First-principles data

At the r²SCAN+rVV10 level, the band of the Ga-O stretch of OH bonded to Ga (one mode per cell) at the reacting site before the step O-H* + O-Si(SiCl3)Cl2* → (O)2Si(SiCl3)Cl* + HCl (earlier: Si2Cl6 binds at O-H and loses Cl as HCl; SiCl3 = trichlorosilyl) on a-InGaZnO4 terminated by OH at an areal density of 6.9 nm⁻² (lateral cell size 1.2 nm²) (remark: one small patch, and a learned potential made the glass) shows a mean length of the stretching bonds of 1.825 Å and a Cartesian force constant between the bond's two atoms (along the bond) of 16.1 eV/Å².

At the GGA-PBEsol level, an individual Au adatom at the Ru(0001) B-step with triangular microfacets (remark: the same calculation in r2SCAN+rVV10 missed its lab check on metal adatoms) shows an adsorption energy at the step's foot, from the free atom (negative if bound) of -4.211 eV.

At the RPBE//rev-vdW-DF2 level, H2O* → OH* + H* on Ir(211) precovered with 1.8 CH2CHCH2/nm² (simulation cell of 1.09 nm² in the surface plane) (remark: not checked against measurements) shows a reaction energy (each species adsorbed separately) of -0.69 eV.

According to ωB97M-V//r²SCAN+rVV10, the ligand transfer F* + Hacac → acac* + HF, which hands acac to a top Li atom (originally bonded to 5 F) on (100) surface of LiF (lateral cell area of 1.18 nm²) (remark: r2SCAN+rVV10 missed its lab check on barriers; a higher saddle may lie on the way; a lower path may exist; includes a rearrangement after desorption; the barrier may be largely the molecule's release from another site; the saddle may be that of another motion) has an overall barrier (largest rise from any state to a later one, desorption included) of 2.13 eV.

According to GGA-PBEsol, the band of the wag of NH2 bonded to Al (mixed with the rock of NH2 bonded to Al; the higher in wavenumber of 2 such; one mode per cell) at the reacting site after the step N-H* + HfCl4 → N-HfCl3* + HCl on AlN(10-10) fully covered with Al–NH2 and N–H groups (one adsorbate per top-layer Al or N) (lateral cell size 0.9 nm²) (remark: the product may have lower forms) has a harmonic wavenumber of 655 cm-1.

At the rev-vdW-DF2 level, C2H5OH adsorbed on clean TiC(100) (adsorbed as the whole molecule, 0.82 per square nanometre) (remark: the same calculation in r2SCAN+rVV10 missed its lab check) shows an adsorption energy (negative if bound) of -0.77 eV.

According to HSE06 on r²SCAN geometries, a Zn atom (bonded to 4 O; 3.14 Å from the defect) at an O vacancy holding one H (charge +1; as H on metal; the missing O was bonded to 4 Zn; nearest metals Zn at 1.9 Å, Zn at 1.9 Å, Zn at 2.4 Å, Zn at 3.1 Å and Zn at 3.2 Å) in amorphous InZnO_x (In/Zn = 1/2) (remark: such values missed their lab check; a learned potential made the glass) has a quadrupole coupling C_Q of ⁶⁷Zn of 20.2 MHz.

According to r²SCAN, a Ga atom (bonded to 4 O; 2.84 Å from the defect) at interstitial H (charge -1; as H on metal; nearest metals Ga at 1.6 Å, Ga at 1.8 Å, Ga at 2.8 Å, In at 3.0 Å and Ga at 3.2 Å) in amorphous In-Ga-Zn oxide (In:Ga:Zn = 1:2:1) (remark: not checked against measurements; a learned potential made the glass; usually not the lowest form at this charge; without the cell's charged background, about 0.2 eV higher per unit of positive charge; with the core hole its sign may differ) has an initial-state Ga 1s binding-energy shift (relative to its element's mean in the defect-free film) of -0.04 eV and an initial-state Ga 1s binding-energy shift (relative to the same atom without the defect) of 0.05 eV.

At the HSE06 on r²SCAN geometries level, an In atom (with a share of the trapped electrons; neighbours O at 2.12 and 2.22 Å; nearest metal Ga at 3.09 Å; 2.48 Å from the defect) at an O vacancy holding one H (charge -1; as H on metal; the missing O was bonded to 2 In and 1 Ga; nearest metals Ga at 1.9 Å, In at 2.3 Å, In at 2.5 Å, In at 3.6 Å and Ga at 3.7 Å) in amorphous InGaO_x (In/Ga = 1/1) (remark: such values missed their lab check, which had only other elements; a learned potential made the glass; it may ionize in a larger cell; metals trap two of the electrons, and in HSE06 such forms are almost never as stable as charge +1; the sign means little, as η is near 1) shows a quadrupole coupling C_Q of ¹¹⁵In of 376 MHz and a field-gradient asymmetry η of 0.88.

According to HSEsol, the complex formed by In-site Mg and In-site Hf (Mg_In–Hf_In) in c-In2O3 (minimum-energy configuration at every charge state) (remark: the supercell may bias an open shell's anisotropy; not checked against measurements) has a slope of the formation energy with tensile biaxial strain in the (001) plane (charge +1, Fermi level at the valence band top, minimum over orientations) of 15 meV/%, a slope of the formation energy with tensile biaxial strain in the (001) plane (charge +1, Fermi level at the valence band top, maximum over orientations) of 100 meV/%, a slope of the formation energy with tensile strain under uniaxial stress along [110] (charge +1, Fermi level at the valence band top, minimum over orientations) of 4 meV/% and a slope of the formation energy with tensile strain under uniaxial stress along [110] (charge +1, Fermi level at the valence band top, maximum over orientations) of 45 meV/%.

According to r²SCAN, an O atom (bonded to 3 Ga; 3.92 Å from the defect) at interstitial H (charge +1; as a hydroxyl; nearest metals Ga at 2.4 Å, Ga at 2.4 Å, Ga at 2.8 Å, Ga at 3.0 Å and Ga at 3.1 Å) in amorphous GaZnO_x (Ga/Zn = 5/1) (remark: not checked against measurements; a learned potential made the glass; without the cell's charged background, about 0.2 eV higher per unit of positive charge; with the core hole its sign may differ) has an initial-state O 1s binding-energy shift (relative to its element's mean in the defect-free film) of 0.12 eV and an initial-state O 1s binding-energy shift (relative to the same atom without the defect) of 0.08 eV.

At the r²SCAN+rVV10 level, a surface C atom (bonded to 3 H, and to N of the adsorbate; 0.5 Å above the adsorbate-free surface's top heavy atom) beside reacted aniline (split into C7H9N (with CH3 from the slab, with no bond to the surface) and H (on O)) on OCH3-terminated α-cristobalite SiO2(101) (4.9 OCH3/nm²) (adsorbed at a surface density of 0.61 × 10¹⁴ per cm²) (remark: other products may be lower) shows a shortest bond length C-H of 1.09 Å, a longest bond length C-H of 1.10 Å and a bond length C-N (to the adsorbate) of 1.46 Å.

According to rev-vdW-DF2 on r²SCAN+rVV10 geometries, the reaction Si-O + HCl → Si-Cl + H-O of one molecule with one Si-O bond in borosilicate glass with four B to 15 Si (modelled as Si30B8O72) (lowest found in a search over such bonds) (remark: the same calculation in r2SCAN+rVV10 missed its lab check on reaction energies; the glass is a bond-switching model) has a reaction energy (from the free gas and the empty glass, negative if favourable) of -0.20 eV.

According to r²SCAN-D4/SMD//B3LYP-D4, the aqueous cleavage of the Si-Si bond of SiHF-Si on an edge of a ten-atom silicon cage capped with H, as on a (100) face (a cluster model of silicon), by F⁻ with NH4⁺ (associative route in 1 M pre-associated etchant with 3 extra explicit solvent waters) (remark: this method missed its lab check; no saddle was found, so a constrained structure stands in for it; in ωB97M-V/SMD it lies below a neighboring minimum, so is no barrier from that side) has a Gibbs energy of the second transition state relative to the separated reactants (Si-Si breaks, 25 °C) of 53.5 kJ/mol.

At the PBEsol on HSE06 geometries level, the complex formed by Si-site Al and Si-site Al (Al_Si–Al_Si) in beta-Si3N4 (charge -1, spin 1/2, about Cs symmetry, nucleus: Si with 4 N at 1.74 Å, 3.33 Å from the atom with the most spin, mean of 2 alike) (remark: the isotropic part lacks core polarization) shows an isotropic ²⁹Si hyperfine coupling a of 3.62 MHz and an axial ²⁹Si hyperfine coupling b (A∥ = a + 2b) of -0.48 MHz.

At the r²SCAN+rVV10//rev-vdW-DF2 level, hydrogen adatom on the Mo(321) surface precovered with 1.8 ethylbenzene per nm² (1.67 nm² cell, PhEt: ethylbenzene) (remark: the same calculation in rev-vdW-DF2 missed its lab check on clean surfaces) shows a formation energy (against H2(g)) of -0.87 eV.

At the BEEF-vdW on rescaled rev-vdW-DF2 geometries level, the H_Mo defect 0.6 Å beneath the Si-terminated (110) surface of Mo3Si (H sitting off-center within the vacancy, E_f of the vacancy included) (remark: the same calculation in rev-vdW-DF2 missed its lab check on pure metals) shows a substitution energy (H taken from gaseous ½ H2, Mo returned to solid Mo) of 1.77 eV and a segregation energy (from the like site 4.1 Å deep, negative if this site is favored) of -0.55 eV.

According to LAK on r²SCAN geometries, an O atom (bonded to 1 In and 2 Ga; 2.47 Å from the defect) at an O vacancy holding one H (charge -1; as H on metal; the missing O was bonded to 2 In and 1 Ga; nearest metals In at 1.6 Å, Ga at 2.4 Å, In at 2.4 Å, Ga at 2.8 Å and Zn at 3.1 Å) in amorphous InGaZnO_x (In/Ga/Zn molar ratio 2/3/1) (remark: such values missed their lab check; a learned potential made the glass; metals trap two of the electrons, and in HSE06 such forms are almost never as stable as charge +1) has a quadrupole coupling C_Q of ¹⁷O of 5.38 MHz.

According to HSE, the complex formed by C-site F and Si-site Al (F_C–Al_Si) in 4H-SiC (space group P63mc, no. 186) (4H polytype, charge +1, spin 1/2, on the hexagonal site of Si and the quasi-cubic site of C, about Cs symmetry, nucleus: Si with 4 C at 1.84 to 1.90 Å, 3.15 Å from the atom with the most spin) (remark: this charge is never the stable one; the isotropic part lacks core polarization) has an isotropic ²⁹Si hyperfine coupling a of -94.4 MHz and an axial ²⁹Si hyperfine coupling b (A∥ = a + 2b) of -1.59 MHz.

At the HISS level, Zr-site Tc (Tc_Zr) in baddeleyite (ZrO2) (spin magnetic moments of 2 and 1 μB in charge states -3 and -4, respectively, metastable in charge state -4) (remark: one charge is never the lowest (negative U); the spin is unsure; one charge would lose its carrier to a band; this method missed its lab check) shows a transition level above valence band (-3/-4) of 6.22 eV and a transition level below conduction band (-3/-4) of -0.08 eV.

According to HSE, a normal Ge–Ge bond plus 2 extra H atoms near the interface of GeO2 with Ge(001) (model 2) (z = 0.0 Å into Ge, with z = 0 at interface 1) (remark: one site in one model; the passivant doesn't stay bonded at the defect; the defect moves or rebonds away from this site; this method missed its lab check) has an isotropic Ge-73 hyperfine coupling of the atom with the most spin (charge state +1) of -300.0 MHz.

At the RPBE level, a sulfur adatom on titanium (0001) (remark: not checked against measurements) shows an adsorption energy from the free atom (negative if bound) of -6.167 eV.

At the r²SCAN+rVV10 level, a vacuum-separated Hf0.5Zr0.5O2 (001) slab containing 6 cation planes and constructed from the non-centrosymmetric orthorhombic structure (space group Pca2_1) (polar c axis, alternating Hf and Zr planes, relaxed in-plane lattice parameters, as-cut areas used, clean surfaces labeled by the as-cut polarization) (remark: not checked against measurements; the film left that phase as it relaxed, and what it became depends on the search) shows an energy gained by relaxing the in-plane lattice of 131.6 meV per cation.

According to PBEsol ΔSCF on r²SCAN geometries, the complex formed by La-site Si and La-site Al (Si_La–Al_La) in hexagonal La2O3 (charge -1, atom: Al with 4 O at 1.76 to 1.81 Å, part of the defect) (remark: such values missed their lab check, which had only other elements) has a core-level Al 2p binding-energy shift (relative to Al on La's site at charge 0) of -0.28 eV.

According to ωB97M-V//ωB97X-D3(BJ), an intermediate complex in the ligand exchange TiHF3 + AlH3 → TiH2F2 + AlH2F in the gas phase (singlet spin state, old bonds retained alongside the new) (remark: not checked against measurements) has an enthalpy at 298 K relative to the separated reactants of -108.4 kJ/mol.

According to r²SCAN, a Ti atom (bonded to 3 N at 2.00 to 2.09 Å, 1 F at 2.12 Å and 1 O at 2.19 Å; bonded to the added F; in the electrode's outer plane that the polarization points away from) at interstitial F (2.1 Å into the orthorhombic Hf0.5Zr0.5O2 from the electrode's outer plane that the polarization points away from) in a stack of orthorhombic-phase Hf0.5Zr0.5O2 with TiN(111) top and bottom electrodes and 5.6 O atoms added per nm² (remark: one small model of the interface; the oxide has a head-to-head domain wall) has a Bader charge of Ti (ground state) of 1.76 e.

At the HSE06 on r²SCAN geometries level, an O atom (bonded to 1 In and 3 Ga; 2.77 Å from the defect) at an O vacancy holding two H (charge +2; as one H on metal and a hydroxyl; the missing O was bonded to 3 Ga and 1 Zn; nearest metals Ga at 1.8 Å, Ga at 2.0 Å, Ga at 2.4 Å, Zn at 2.7 Å and Ga at 3.5 Å) in amorphous InGaZnO_x (In/Ga/Zn molar ratio 1/4/1) (remark: such values missed their lab check; a learned potential made the glass) shows a quadrupole coupling C_Q of ¹⁷O of 3.86 MHz.

According to HSE, O_i near the SiO2/Al0.25Ga0.75N interface, both polar faces of Al0.25Ga0.75N (0.5 Å into the amorphous SiO2 from interface 2, the N face, (000-1), of Al0.25Ga0.75N against SiO2, bonded to 1 Ga + 1 Si at charge +2, bonded to 1 Ga + 1 Si at charge -2) (remark: one site in one model; its depth differs with its charge) has a net spin moment (charge state -1) of 1 μB, a length of the O atom's shortest bond, to Si (charge state -1) of 1.649 Å, an intrinsic atomic orbital (IAO) charge of the O atom (charge state -1) of -0.48 e and a largest Hirshfeld spin of one atom, on O (charge state -1) of 0.87 μB.

According to binary-encounter-Bethe (BEB) theory on G0W0 levels//ωB97X-D3(BJ), gaseous MoOF3 (name: trifluorooxomolybdenum) (remark: not checked against measurements) has a peak total electron-impact ionization cross section of 9.12 Å² and an electron energy at the peak of the ionization cross section of 109 eV.

At the G0W0@ωB97X-D3(BJ)//ωB97X-D3(BJ) level, gaseous CoI2 (name: cobalt diiodide) (remark: not checked against measurements) shows a binding energy of occupied level 1 (counted from the highest, with levels of like energy grouped) of 10.0 eV, a binding energy of occupied level 2 (counted from the highest, with levels of like energy grouped) of 10.1 eV, a binding energy of occupied level 3 (counted from the highest, with levels of like energy grouped) of 10.3 eV, a binding energy of occupied level 4 (counted from the highest, with levels of like energy grouped) of 10.4 eV, a binding energy of occupied level 5 (counted from the highest, with levels of like energy grouped) of 10.8 eV and a binding energy of occupied level 6 (counted from the highest, with levels of like energy grouped) of 10.9 eV.

According to r²SCAN+rVV10, a (111) BaTiO3/CaTiO3 perovskite SL (2 and 2 cation planes in turn, stress-free, space group R3) (remark: not checked against measurements) has a largest displacement of O from its ideal site of 0.33 Å.

According to GGA-PBEsol, Pca2₁ Hf0.5Zr0.5O2 with 12.5% Ga on cation sites, compensated by vacancies on 3.12% of O sites (in-plane lattice fixed to the polar phase's (111) plane at +2% biaxial strain, most stable orientation of this phase, one Hf14Zr14Ga4O62 special quasirandom structure) (remark: not checked against measurements; the best-oriented polar phase is strongly distorted) has a shortest edge of the pseudocubic cell of 5.043 Å, a middle edge of the pseudocubic cell of 5.105 Å and a longest edge of the pseudocubic cell of 5.269 Å.